Computed values

DFT-LDA run on a bilayer of PtSSe (Se-Pt-S from the bottom) on GaS in AbbA CaB stacking, sites lettered from the bottom, anions in capitals, strained to a common lattice (remark: not checked against measurements) finished: calculated band gap = 1.44 eV
HSE06 on r2SCAN+rVV10 geometries run on polar orthorhombic (Pca21) HfO2 with In on 6.25% of the cation sites and compensating vacancies on 1.56% of the O sites, (111) film at 0% biaxial strain, one quasi-random Hf30In2O63 cell, uniform polarization reversal with oxygen crossing the cation planes, through Pbcm finished: calculated band gap (at the transition state) = 4.97 eV
HSE06 on r2SCAN+rVV10 geometries run on rock salt Zn0.67Mg0.33O with Sr on 16.7% of the cation sites, stress-free, one quasi-random Zn24Mg16Sr8O48 cell (remark: this method missed its lab check) finished: calculated band gap (counting any defect levels) = 3.58 eV
HSE06 on r2SCAN+rVV10 geometries run on 4-layer stack of WSi2N4 in AbBcBbA CaAbAaC AbBcBbA BcCaCcB stacking, sites lettered from the bottom, anions in capitals (remark: not checked against measurements) finished: calculated band gap = 2.45 eV
r2SCAN+rVV10 run on polar orthorhombic (Pca21) ZrO2 with Si on 3.12% of the cation sites and Ti on 3.12% of the cation sites, stress-free, one quasi-random Zr30SiTiO64 cell (remark: not checked against measurements; the polar phase is strongly distorted) finished: calculated band gap (counting any defect levels) = 3.63 eV
HSE06 on r2SCAN+rVV10 geometries run on lithium- and silicon-codoped wurtzite AlN, with 2.08% and 4.17% of cation sites occupied, respectively, stress-free, one quasi-random Al45Si2LiN48 cell, uniform polarization reversal through the layered hexagonal structure finished: calculated band gap (at the transition state) = 4.58 eV
HSE06 on r2SCAN+rVV10 geometries run on vacancy-compensated Ca-doped Pca2₁ HfO2, Ca on 6.25% of cation sites and vacancies on 3.12% of O sites, (001) film at -2% biaxial strain, one quasi-random Hf30Ca2O62 cell, uniform polarization reversal through the tetragonal structure finished: calculated band gap (at the transition state) = 5.42 eV
HSE06 on r2SCAN+rVV10 geometries run on orthorhombic (oIII, Pca2_1) Hf0.5Zr0.5O2 with 1.56% of its oxygen sites left vacant without charge compensation, clamped to the polar phase's (111) plane at +2% biaxial strain, in its own lowest orientation, one quasi-random Hf16Zr16O63 cell (remark: not checked against measurements) finished: calculated band gap (counting any defect levels) = 2.44 eV
DFT-LDA run on noncentrosymmetric orthorhombic Pca2₁ polymorph of Hf0.5Zr0.5O2, clamped to the polar phase's (101) plane at 0% biaxial strain, in its own lowest orientation, one quasi-random Hf16Zr16O64 cell (remark: not checked against measurements) finished: calculated band gap = 4.06 eV
HSE06 on r2SCAN+rVV10 geometries run on cobalt-doped ZnO, hexagonal BN-like polymorph with planarity enforced, 4.17% cation-site doping, stress-free, one quasi-random Zn46Co2O48 cell (remark: this method missed its lab check) finished: calculated band gap (counting any defect levels) = 2.15 eV
HSE06 on r2SCAN+rVV10 geometries run on Li-substituted wurtzite Zn0.67Mg0.33O, 4.17% on cation sites, with 2.08% of O sites vacant to compensate, stress-free, one quasi-random Zn30Mg16Li2O47 cell, uniform polarization reversal through the layered hexagonal structure finished: calculated band gap (at the transition state) = 3.22 eV
DD-PBE0 on r2SCAN+rVV10 geometries run on anatase TiO2:Bi,Ta (1 Bi and 1 Ta at Ti sites, 16-formula-unit cell), lowest arrangement found, stress-free, space group P1 (remark: not checked against measurements) finished: calculated band gap = 2.35 eV
DD-PBE0 on r2SCAN+rVV10 geometries run on coherent rutile TiO2/GeO2 multilayer with periodic (101) stacking, 2 and 2 cation planes in turn, stress-free, space group P21/c (remark: not checked against measurements) finished: calculated band gap = 3.75 eV
r2SCAN+rVV10 run on wurtzite AlN with Mg on 8.33% of the cation sites and Zr on 8.33% of the cation sites, (0001) film at 0% biaxial strain, one quasi-random Al40Mg4Zr4N48 cell (remark: the same calculation in HSE06 missed its lab check) finished: calculated band gap (counting any defect levels) = 2.93 eV
HSE06 on r2SCAN+rVV10 geometries run on non-polar orthorhombic (Pbcn) HfO2 with Sr on 6.25% of the cation sites and Nb on 12.5% of the cation sites, stress-free, one quasi-random Hf26Nb4Sr2O64 cell (remark: not checked against measurements) finished: calculated band gap (counting any defect levels) = 4.63 eV
HSE06 on r2SCAN+rVV10 geometries run on HfO2 (Pca2₁) doped with Ce at 6.25% of the cation sublattice, clamped to the polar phase's (001) plane at +3% biaxial strain, in its own lowest orientation, one quasi-random Hf30Ce2O64 cell (remark: not checked against measurements) finished: calculated band gap (counting any defect levels) = 3.89 eV